DFT results

| formula | space group | case | functional | remark | Q at fixed vacancy concentration [eV] |
|---|---|---|---|---|---|
| HfN | Fm-3m | Ru migration by the vacancy mechanism, on N's site, paired with a vacancy of N | r2SCAN meta-GGA | this method missed its lab check | 3.07 |
| NiAl | Pm-3m | Ga migration by the vacancy mechanism, on Al's site, paired with a vacancy of Al | r2SCAN meta-GGA | this method missed its lab check; an upper bound | 1.98 |
| cubic AlRu | Pm-3m | vacancy-assisted lithium migration, substitutional on the Ru site, paired with V_Ru | r2SCAN meta-GGA | this method missed its lab check; an upper bound | 2.00 |